Computed values

Calculations on Si5 Sn2 [Imma, No. 74] with GFN1-xTB (tight binding) (remark: doubtful: it relaxed to a cell whose proportions differ from the given one's by over 8%) yield a lowest zone-centre optic mode frequency (negative when imaginary) of -36.91 1/cm.

With SevenNet-l3i5 (machine-learned potential), we obtain for B2 Ru3 Zr1 [P6/mmm, No. 191] a lowest zone-centre optic mode frequency (negative when imaginary) of 26.05 1/cm.

With DFT-PBE, we obtain for Be1 P2 Sc2 Se1 [P$\bar{6}$m2, No. 187] a lowest zone-centre optic mode frequency (negative when imaginary) of 50.46 1/cm.

With DFT-PBE, we obtain for cubic ZrO2 [Fm-3m] (at 5 GPa) a lowest zone-centre optic mode frequency (negative when imaginary) of 243.0 1/cm, an orientationally averaged electronic relative permittivity ε$_{r}$,∞ of 5.789, a directionally averaged long-wavelength refractive index of 2.406 and a birefringence Δn (n$_{e}$ − n$_{o}$) of 0.000. In the lab, ZrO2 (cubic, Fm-3m) at ambient pressure shows an electronic permittivity of 4.8 and a refractive index of 2.16. In the lab, ZrO2 (phase not stated) at ambient pressure shows a size of the birefringence of 0.07.

With MACE-MPA-0+D3(BJ) (machine-learned potential), we obtain for Pb2ZrTiO6 [Pmm2] a lowest zone-centre optic mode frequency (negative when imaginary) of 17.58 1/cm.

Calculations on L10 CoNi (pressure: 5 GPa) with DFT (r2SCAN) yield a lowest zone-centre optic mode frequency (negative when imaginary) of 200.3 1/cm.

Calculations on Nb1 S5 Ta1 [Amm2, No. 38] with SevenNet-0 (machine-learned potential) (remark: doubtful: it relaxed to a cell whose proportions differ from the given one's by over 8%) yield a lowest zone-centre optic mode frequency (negative when imaginary) of -148.5 1/cm.

Calculations on La1 Ru3 Si2 [P6/mmm, No. 191] (pressure: 4 GPa) with DFT (r2SCAN) (remark: doubtful: it relaxed to a cell whose proportions differ from the given one's by over 8%) yield a lowest zone-centre optic mode frequency (negative when imaginary) of 62.96 1/cm.

Calculations on WC-type tantalum mononitride ((0001) plane strained biaxially by +2.4%) with MACE-MPA-0 (machine-learned potential) yield a lowest zone-centre optic mode frequency (negative when imaginary) of 396.8 1/cm.

With DFT (r2SCAN), we obtain for B2 Hf1 Ta1 [P4/mmm, No. 123] (lattice parameters set to HfTaC$_{2}$ values) a lowest zone-centre optic mode frequency (negative when imaginary) of 156.1 1/cm.

With PBE+D3(BJ), we obtain for ordered GaTe$_{0.5}$Se$_{0.5}$ [P$\bar{3}$m1, No. 164] (under uniaxial strain of -2.4% in the [0001] direction) a lowest zone-centre optic mode frequency (negative when imaginary) of 23.58 1/cm.

Calculations on antifluorite Li2S [Fm-3m] with DFT-PBEsol yield a lowest zone-centre optic mode frequency (negative when imaginary) of 334.9 1/cm, an orientationally averaged electronic relative permittivity ε$_{r}$,∞ of 3.964, a directionally averaged long-wavelength refractive index of 1.991 and a birefringence Δn (n$_{e}$ − n$_{o}$) of 0.000.

Calculations on anhydrite (CaSO4) [Cmcm] (-0.8% biaxial strain in the (001) plane) with DFT-PBEsol yield a lowest zone-centre optic mode frequency (negative when imaginary) of 59.19 1/cm, an orientationally averaged electronic relative permittivity ε$_{r}$,∞ of 2.759 and a directionally averaged long-wavelength refractive index of 1.661. Measurements on unstrained CaSO4 (anhydrite, Cmcm) find an electronic permittivity of 2.5 (polycrystal, at optical frequencies). Measurements on unstrained CaSO4 (orthorhombic, Cmcm) find a refractive index of 1.569 (single value listed).

With PET-OMat-S (machine-learned potential), we obtain for VSn3O8 [P2] a lowest zone-centre optic mode frequency (negative when imaginary) of -206.1 1/cm.

Calculations on RbCs4I3Br2 [P4/mmm] with PET-MAD-S 1.6+D3(BJ) (machine-learned potential) yield a lowest zone-centre optic mode frequency (negative when imaginary) of 19.85 1/cm.

With Stillinger-Weber (force field), we obtain for S2 Se1 Te3 Zn6 [P31m, No. 157] ((0001) plane strained biaxially by +0.8%) a lowest zone-centre optic mode frequency (negative when imaginary) of 80.94 1/cm.

Calculations on Ge1 Se6 Sn2 [P$\bar{3}$1m, No. 162] (pressure: 4.5 GPa) with DFT (LDA) yield a lowest zone-centre optic mode frequency (negative when imaginary) of 38.38 1/cm.

With DFT-PBE, we obtain for rocksalt barium telluride (under uniaxial strain of -1.2% in the [001] direction) a lowest zone-centre optic mode frequency (negative when imaginary) of 86.63 1/cm, an orientationally averaged electronic relative permittivity ε$_{r}$,∞ of 6.019 and a directionally averaged long-wavelength refractive index of 2.453. Experiment gives unstrained BaTe (cubic, Fm-3m) a refractive index of 2.44 (at 589 nm, 298 K). Experiment gives unstrained BaTe (rock-salt, Fm-3m) an electronic permittivity of 5.66.

Calculations on Cl1 I1 Sr1 [F$\bar{4}$3m, No. 216] with DFT-PBE yield a lowest zone-centre optic mode frequency (negative when imaginary) of 89.47 1/cm.

With DFT-PBE, we obtain for an atomically thin sheet of WTe$_{2}$ (tungsten telluride) (uniaxial ΔL/L$_{0}$ = -1.6% along the in-plane direction orthogonal to a shortest lattice vector) a lowest zone-centre optic mode frequency (negative when imaginary) of 118.1 1/cm.

Calculations on otavite (CdCO3) [R-3c] with DFT (LDA) yield a lowest zone-centre optic mode frequency (negative when imaginary) of 81.74 1/cm.

Calculations on CrB$_{4}$ (chromium tetraboride) [Immm, No. 71] with DFT-PBEsol yield a lowest zone-centre optic mode frequency (negative when imaginary) of 400.9 1/cm.

Calculations on Mn2 O6 Sn1 Ti1 [R3, No. 146] with MACE-MPA-0 (machine-learned potential) yield a lowest zone-centre optic mode frequency (negative when imaginary) of 136.9 1/cm.

Calculations on CdGeO6Ti2 [R3, #146] (at the lattice parameters of MgGeTi2O6) with SevenNet-l3i5 (machine-learned potential) yield a lowest zone-centre optic mode frequency (negative when imaginary) of 97.76 1/cm.